| crystal | symmetry | case | functional | remark | defect formation energy with EF halfway between the VBM and CBM [eV] | lowest-formation-energy charge state at midgap [e] |
|---|---|---|---|---|---|---|
| rutile SnO₂ | P4₂/mnm, tetragonal | nitrogen at the oxygen position (N(O)), μi = μi(pure element) for every species | r2SCAN with HSE06 band edges | not checked against measurements | 4.60 | 0.00 |
| hexagonal CdSe | - | carbon interstitial defect (Cᵢ), μi = μi(pure element) for every species | rev-vdW-DF2 with HSE06 band edges | a lower state may be missing; not checked against measurements | 4.92 | 1 |